Simulation summary

* Mo(110) with 3.6 Cl/nm² on the terrace, etch step *MoCl + *Cl → MoCl2(g) (the Mo is an adatom, and takes Cl from the terrace), 1.12 nm² surface cell: RPBE//r2SCAN+rVV10 (remark: not checked against measurements; a lower path may exist; the open-shell product is less sure) max_(i<j) (Ej − Ei) along the reaction path, including desorption 4.22 eV
* isolated Mo adatom on a pseudomorphic Al monolayer on Ru(0001): r2SCAN+rVV10 (remark: not checked against measurements; functionals disagree on its spin; the added element's arrangement is assumed) hopping barrier along the easiest diffusion direction 0.214 eV